potassium difluorophosphate (KPO2F2) [#81]
functional: r2SCAN
crystallographic density D_x: 2.55 g/cm3
signed distance to the hull of all other phases (positive above): 57 meV per atom
cohesive energy: 4.60 eV per atom

Ba4PbBi3O12 [P2/m]
functional: r2SCAN
crystallographic density D_x: 7.98 g/cm3
signed distance to the hull of all other phases (positive above): 8 meV per atom
cohesive energy: 4.57 eV per atom
total density of states (TDOS) at E_F: 0.13 per eV per atom

Cs2NiO3 [C2/m]
functional: r²SCAN+rVV10
maximum local moment m_max: 1.93 μB
magnetization: 0.00 T
energy gain of the FM state over the most stable alternative spin configuration: -3.2 meV per magnetic atom

Ta3Co2Si [Fd-3m]
functional: r2SCAN
remark: the magnetic order is undecided
maximum local moment m_max: 1.06 μB
magnetization: 0.28 T
magnitude of the spin polarization at the Fermi level: 11 %